According to r2SCAN+rVV10 shifted to the HSE06 gap, NdSmGeBr2 (P3m1, #156) has a long-wavelength refractive index of 3.60, a high-frequency dielectric constant ε∞ of 12.9, a 589 nm refractive index of 2.21, a birefringence in the long-wavelength limit of 1.191, a birefringence value (Δn) at λ = 589 nm of 1.497 and an E_onset (direct absorption, α = 1/μm) of 0.75 eV.
According to r2SCAN+rVV10 shifted to the HSE06 gap, KUTaS6 (P312, #149) has a long-wavelength refractive index of 2.71, a high-frequency dielectric constant ε∞ of 7.32, a 589 nm refractive index of 3.40, a birefringence in the long-wavelength limit of 0.399, a birefringence value (Δn) at λ = 589 nm of 1.140 and an E_onset (direct absorption, α = 1/μm) of 1.87 eV.
At the r2SCAN+U shifted to the HSE06 gap level, BaMnGaF7 (C2/c) shows a long-wavelength refractive index of 1.52, a high-frequency dielectric constant ε∞ of 2.31, a 589 nm refractive index of 1.53, a birefringence in the long-wavelength limit of 0.004, a birefringence value (Δn) at λ = 589 nm of 0.004 and an Abbe coefficient of 87.
At the r2SCAN+rVV10 shifted to the HSE06 gap level, C8H28Cl8N4O2Sn (P-1) shows a long-wavelength refractive index of 1.70, a high-frequency dielectric constant ε∞ of 2.89, a 589 nm refractive index of 1.72, a birefringence in the long-wavelength limit of 0.020, a birefringence value (Δn) at λ = 589 nm of 0.022 and an Abbe coefficient of 44.
According to r2SCAN shifted to the HSE06 gap, Mg2NCl (R-3m) has a long-wavelength refractive index of 2.01, a high-frequency dielectric constant ε∞ of 4.04, a 589 nm refractive index of 2.06, a birefringence in the long-wavelength limit of 0.109, a birefringence value (Δn) at λ = 589 nm of 0.119 and an Abbe coefficient of 27.
At the r2SCAN+rVV10 shifted to the HSE06 gap level, Rb2HfBr4F2 (C2/m, #12) shows a long-wavelength refractive index of 1.76, a high-frequency dielectric constant ε∞ of 3.10, a 589 nm refractive index of 1.80, a birefringence in the long-wavelength limit of 0.142, a birefringence value (Δn) at λ = 589 nm of 0.164 and an Abbe coefficient of 31.
At the r2SCAN shifted to the HSE06 gap level, Cs2RbTlF4 (P2/m) shows a long-wavelength refractive index of 1.62, a high-frequency dielectric constant ε∞ of 2.63, a 589 nm refractive index of 1.64, a birefringence in the long-wavelength limit of 0.005, a birefringence value (Δn) at λ = 589 nm of 0.006 and an Abbe coefficient of 41.
At the r2SCAN+rVV10 shifted to the HSE06 gap level, C16H12N2O5Pb (C2/c, #15) shows a long-wavelength refractive index of 1.81, a high-frequency dielectric constant ε∞ of 3.29, a 589 nm refractive index of 1.87, a birefringence in the long-wavelength limit of 0.395, a birefringence value (Δn) at λ = 589 nm of 0.463 and an Abbe coefficient of 18.
According to r2SCAN shifted to the HSE06 gap, Ca10(PO4)6Te (P-3, #147) has a long-wavelength refractive index of 1.75, a high-frequency dielectric constant ε∞ of 3.06, a 589 nm refractive index of 1.77, a birefringence in the long-wavelength limit of 0.017, a birefringence value (Δn) at λ = 589 nm of 0.021 and an Abbe coefficient of 43.
At the r2SCAN+U shifted to the HSE06 gap level, Ga2CrMoO6 (C2/c, #15) shows a long-wavelength refractive index of 2.06, a high-frequency dielectric constant ε∞ of 4.23, a 589 nm refractive index of 2.12, a birefringence in the long-wavelength limit of 0.082, a birefringence value (Δn) at λ = 589 nm of 0.091 and an Abbe coefficient of 23.
According to r2SCAN shifted to the HSE06 gap, Fr4TlF5 (I4, #79) has a long-wavelength refractive index of 1.67, a high-frequency dielectric constant ε∞ of 2.78, a 589 nm refractive index of 1.69, a birefringence in the long-wavelength limit of 0.002, a birefringence value (Δn) at λ = 589 nm of 0.003 and an Abbe coefficient of 43.
According to r2SCAN shifted to the HSE06 gap + spin-orbit coupling, Cs3SrPb2F9 (P-3m1, #164) has a long-wavelength refractive index of 1.63, a high-frequency dielectric constant ε∞ of 2.64, a 589 nm refractive index of 1.65, a birefringence in the long-wavelength limit of 0.000, a birefringence value (Δn) at λ = 589 nm of 0.000 and an Abbe coefficient of 31.
According to r2SCAN+U shifted to the HSE06 gap, cobalt(III) phosphate (Pca2_1, #29) has a long-wavelength refractive index of 1.75, a high-frequency dielectric constant ε∞ of 3.07, a 589 nm refractive index of 1.85, a birefringence in the long-wavelength limit of 0.017, a birefringence value (Δn) at λ = 589 nm of 0.034 and an Abbe coefficient of 7.8.
According to r2SCAN shifted to the HSE06 gap, Na2MnGaS4 (I-4, #82) has a long-wavelength refractive index of 2.37, a high-frequency dielectric constant ε∞ of 5.64, a 589 nm refractive index of 2.55, a birefringence in the long-wavelength limit of 0.273, a birefringence value (Δn) at λ = 589 nm of 0.420 and an E_onset (direct absorption, α = 1/μm) of 1.88 eV.
According to r2SCAN shifted to the HSE06 gap, Na6MgF8 (Fm-3m) has a long-wavelength refractive index of 1.31, a high-frequency dielectric constant ε∞ of 1.73, a 589 nm refractive index of 1.32, an Abbe coefficient of 110, an E_onset (direct absorption, α = 1/μm) of 8.74 eV and a calculated excess of the optical onset over the energy gap of 0.00 eV.
At the r2SCAN+rVV10 shifted to the HSE06 gap level, C10H8N8 (P-1, #2) shows a long-wavelength refractive index of 1.93, a high-frequency dielectric constant ε∞ of 3.73, a 589 nm refractive index of 2.02, a birefringence in the long-wavelength limit of 0.662, a birefringence value (Δn) at λ = 589 nm of 0.804 and an Abbe coefficient of 12.
According to r2SCAN shifted to the HSE06 gap, CsNa2TcO4 (I-42m, #121) has a long-wavelength refractive index of 1.80, a high-frequency dielectric constant ε∞ of 3.26, a 589 nm refractive index of 1.86, a birefringence in the long-wavelength limit of 0.014, a birefringence value (Δn) at λ = 589 nm of 0.025 and an Abbe coefficient of 16.
At the r2SCAN shifted to the HSE06 gap level, KEuFeH6 (F-43m, #216) shows a long-wavelength refractive index of 2.15, a high-frequency dielectric constant ε∞ of 4.64, a 589 nm refractive index of 2.94, an E_onset (direct absorption, α = 1/μm) of 2.26 eV, a calculated excess of the optical onset over the energy gap of 0.19 eV and an E_onset (direct absorption, α = 10/μm) of 2.28 eV.
At the r2SCAN shifted to the HSE06 gap level, Tl2MgNp3O12 (C2/m, #12) shows a long-wavelength refractive index of 2.08, a high-frequency dielectric constant ε∞ of 4.33, a 589 nm refractive index of 2.16, a birefringence in the long-wavelength limit of 0.080, a birefringence value (Δn) at λ = 589 nm of 0.128 and an E_onset (direct absorption, α = 1/μm) of 2.61 eV.
According to r2SCAN+rVV10 shifted to the HSE06 gap, C12H12Br6N6Re (P-1, #2) has a long-wavelength refractive index of 1.94, a high-frequency dielectric constant ε∞ of 3.78, a 589 nm refractive index of 2.02, a birefringence in the long-wavelength limit of 0.308, a birefringence value (Δn) at λ = 589 nm of 0.350 and an Abbe coefficient of 16.
According to r2SCAN+rVV10 shifted to the HSE06 gap, RbSrSbCl6 (P312) has a long-wavelength refractive index of 1.79, a high-frequency dielectric constant ε∞ of 3.20, a 589 nm refractive index of 1.85, a birefringence in the long-wavelength limit of 0.022, a birefringence value (Δn) at λ = 589 nm of 0.026 and an Abbe coefficient of 19.
According to r2SCAN shifted to the HSE06 gap, BiGa2S4 (P4/nnc) has a long-wavelength refractive index of 2.58, a high-frequency dielectric constant ε∞ of 6.65, a 589 nm refractive index of 2.78, a birefringence in the long-wavelength limit of 0.016, a birefringence value (Δn) at λ = 589 nm of 0.009 and an Abbe coefficient of 9.9.
According to r2SCAN+U shifted to the HSE06 gap, trimanganese tellurate (R-3, #148) has a long-wavelength refractive index of 1.93, a high-frequency dielectric constant ε∞ of 3.74, a 589 nm refractive index of 1.98, a birefringence in the long-wavelength limit of 0.005, a birefringence value (Δn) at λ = 589 nm of 0.004 and an E_onset (direct absorption, α = 1/μm) of 3.16 eV.
At the r2SCAN+U+rVV10 shifted to the HSE06 gap level, C3H4FeO5 (Pc) shows a long-wavelength refractive index of 1.63, a high-frequency dielectric constant ε∞ of 2.66, a 589 nm refractive index of 1.66, a birefringence in the long-wavelength limit of 0.147, a birefringence value (Δn) at λ = 589 nm of 0.173 and an Abbe coefficient of 24.